| Compound | Symmetry | System | Method | Remark | Result |
|---|---|---|---|---|---|
| Cd5ZnSSe5 | Cm | - | HSEsol | - | calculated largest gap near EF 1.419 eV; calculated energy separation between the highest filled and lowest empty states 1.419 eV |
| MoSSe | P63mc | ultrathin sheet, 2-layer-thick film | LDA | doubtful | electron affinity χ 3.69 eV |